Calculated properties

formula & symmetry & system & functional & remark & result \\
\hline
ThHg2Sn & P4/mmm & - & r2SCAN & - & modulus of elasticity in shear 31 GPa; Young modulus 82 GPa \\
Cr6O11 & P-1 & (110)-oriented surface & r2SCAN & - & surface energy per unit area 1.3 J/m^2 \\
In2CrS4 & Imma & element: Cr & r2SCAN+U+V & - & average linear-response Hubbard U (r2SCAN) 6.54 eV; r2SCAN linear-response inter-site V averaged over the ligands 0.55 eV \\
D019 WCo3 & - & (20-21)-oriented surface & r2SCAN & - & surface energy per unit area 3.0 J/m^2 \\
K2LiRuH6 & P-3m1 & (11-21)-oriented surface & r2SCAN & may be polar & surface energy per unit area 0.3 J/m^2 \\
NaP4N7 & C2/c & - & HSE06 & - & theoretical lowest direct bandgap 5.78 eV \\
TbNiGa & Pnma & - & r2SCAN & 4f moments left out & net magnetic moment μ 0.0 μB per atom \\
ZnAlAsS & R3m & - & HSE06 & - & K_HSE06 73 GPa; HSE06 shear modulus G 39 GPa; modulus of elasticity (HSE06) 99.7 GPa \\